Simulation summary

Compound  Space group  System  Functional  Remark  Result
cubic NbNiCo₄  No. 216  -  GGA-PBEsol  -  near-Fermi-level density of states (DOS, window half-width ≈ 0.2 eV) 1.735 states/eV per atom; spin polarization P close to the Fermi level -66.60 %; Voigt–Reuss–Hill shear modulus 96.41 GPa; VRH Young's modulus 253.2 GPa; C11 349.3 GPa; C12 164.2 GPa
trigonal BaMoAsO₆  No. 149  -  GGA-PBEsol  -  near-Fermi-level density of states (DOS, window half-width ≈ 0.2 eV) 0.236 states/eV per atom; spin polarization P close to the Fermi level 6.06 %; maximum spin magnetic moment on a single atom 0.066 μ_B
orthorhombic V₂CuS₄  No. 44  at 20 GPa  WC  -  near-Fermi-level density of states (DOS, window half-width ≈ 0.2 eV) 0.603 states/eV per atom
SrBaBr2  R-3m  on the lattice of SrCaBr2  r2SCAN+D3(BJ)  -  near-Fermi-level density of states (DOS, window half-width ≈ 0.2 eV) 0.639 states/eV per atom; ⟨vF⟩ 3.585 10⁵ m/s
orthorhombic ZrRh  No. 62  -  HSE06 hybrid DFT  -  near-Fermi-level density of states (DOS, window half-width ≈ 0.2 eV) 0.295 states/eV per atom
tetragonal CaAu₂Si₂  No. 139  -  PBEsol+SOC  -  near-Fermi-level density of states (DOS, window half-width ≈ 0.2 eV) 0.280 states/eV per atom
trigonal HfZrSe₂Te₂  No. 156  -  DFT-LDA  -  near-Fermi-level density of states (DOS, window half-width ≈ 0.2 eV) 0.273 states/eV per atom
cubic PdLiIn₂  No. 225  -  SCAN  -  near-Fermi-level density of states (DOS, window half-width ≈ 0.2 eV) 0.221 states/eV per atom; ⟨vF⟩ 12.11 10⁵ m/s
Cd2HfZn3  P4/mmm  on the lattice of Mg2HfZn3  mBEEF  -  near-Fermi-level density of states (DOS, window half-width ≈ 0.2 eV) 0.290 states/eV per atom
orthorhombic Ir₅Al₃  No. 65  on the lattice of Pt5Al3  vdW-DF-cx  -  near-Fermi-level density of states (DOS, window half-width ≈ 0.2 eV) 0.834 states/eV per atom
SnGe3  R3m  -  optB88-vdW  -  near-Fermi-level density of states (DOS, window half-width ≈ 0.2 eV) 0.087 states/eV per atom
hexagonal Ru₂B₃  No. 194  -  HSE06 hybrid DFT  -  near-Fermi-level density of states (DOS, window half-width ≈ 0.2 eV) 0.145 states/eV per atom
orthorhombic WMo₂Al  No. 40  -  rev-vdW-DF2  -  near-Fermi-level density of states (DOS, window half-width ≈ 0.2 eV) 0.447 states/eV per atom
cubic ZrAgAu₄  No. 216  on the lattice of ZrAgCu4  GGA-PBEsol  -  near-Fermi-level density of states (DOS, window half-width ≈ 0.2 eV) 0.367 states/eV per atom
Ca2Au  I4/mmm  on the lattice of Ca2Rh  DFT-LDA  doubtful  near-Fermi-level density of states (DOS, window half-width ≈ 0.2 eV) 0.656 states/eV per atom
cubic V₆PtCd  No. 200  on the lattice of V6PtIn  HSE06 hybrid DFT  -  near-Fermi-level density of states (DOS, window half-width ≈ 0.2 eV) 0.830 states/eV per atom
orthorhombic Y₂RhGe  No. 38  -  DFT-LDA  -  near-Fermi-level density of states (DOS, window half-width ≈ 0.2 eV) 0.718 states/eV per atom; ⟨vF⟩ 3.086 10⁵ m/s
tetragonal LaIrGaN  No. 129  -  r2SCAN+SOC  -  near-Fermi-level density of states (DOS, window half-width ≈ 0.2 eV) 0.337 states/eV per atom
monoclinic ordered Zr₀.₅Ti₀.₅Te₂  No. 12  at 2 GPa  vdW-DF3-opt1  -  near-Fermi-level density of states (DOS, window half-width ≈ 0.2 eV) 0.389 states/eV per atom
cubic MoNiAl₂  No. 225  +3% biaxial strain in the (001) plane, other dimensions held  r2SCAN meta-GGA  -  near-Fermi-level density of states (DOS, window half-width ≈ 0.2 eV) 0.860 states/eV per atom; ⟨vF⟩ 3.791 10⁵ m/s; ħω_p (directional average) 5.451 eV; intraband plasma frequency ωp (E ∥ ab) 5.513 eV; ħω_p,c 5.326 eV; directionally averaged resistivity–mean free path product 7.455 10⁻¹⁶ Ω m²
Nb2AuC  R-3m  +1.5% biaxial strain in the (10-10) plane, other dimensions held  GGA-PBEsol  -  near-Fermi-level density of states (DOS, window half-width ≈ 0.2 eV) 0.496 states/eV per atom; ⟨vF⟩ 4.774 10⁵ m/s; strain energy per atom 9.755 meV/atom; mean biaxial stress (tension positive) 6.862 GPa
tetragonal HfNiSi  No. 129  -  r2SCAN+rVV10  -  near-Fermi-level density of states (DOS, window half-width ≈ 0.2 eV) 0.479 states/eV per atom
rhombohedral SrAgCuZn  No. 160  -  GGA-PBEsol  -  near-Fermi-level density of states (DOS, window half-width ≈ 0.2 eV) 0.439 states/eV per atom; ⟨vF⟩ 7.529 10⁵ m/s; Voigt–Reuss–Hill shear modulus 22.42 GPa; VRH Young's modulus 58.57 GPa; C11 105.0 GPa; C12 46.50 GPa
tetragonal InAuSn  No. 139  -  HSE06 hybrid DFT  -  near-Fermi-level density of states (DOS, window half-width ≈ 0.2 eV) 0.403 states/eV per atom